DFT results

crystal; system; functional; remark; quadrupole coupling C_Q of ¹¹⁵In [MHz]
low-density non-crystalline InGaZnO4 (mass density 5.24 g/cm³); "In atom (bonded to 6 O; 3.58 Å from the defect) at an O vacancy holding one H (charge -1; as H on metal; the missing O was bonded to 1 In, 1 Ga and 1 Zn; nearest metals Ga at 1.7 Å, Zn at 1.9 Å, Zn at 2.9 Å, In at 3.2 Å and In at 3.6 Å)"; HSE06 on r2SCAN geometries; "such values missed their lab check, which had only other elements; a learned potential made the glass; it may ionize in a larger cell; metals trap two of the electrons, and in HSE06 such forms are almost never as stable as charge +1; the sign means little, as η is near 1"; -189